crystal & case & functional & remark & elastic constant C44 [GPa] & elastic constant C55 [GPa] & elastic constant C66 [GPa] \\
\hline
polar orthorhombic (Pca21) ZrO2 with Lu on 12.5% of the cation sites and Nb on 12.5% of the cation sites & stress-free, one quasi-random Zr24Lu4Nb4O64 cell, single domain, axis 1 the long one and 3 along the polarization as counted from fluorite & HSE06 & not checked against measurements & 83 & 69 & 111 \\
polar orthorhombic (Pca21) HfO2 with Y on 6.25% of the cation sites and Ta on 6.25% of the cation sites & (001) film at -2% biaxial strain, one quasi-random Hf28Y2Ta2O64 cell, single domain, axis 1 the long one and 3 along the polarization as counted from fluorite & LDA & not checked against measurements & 96 & 108 & 157 \\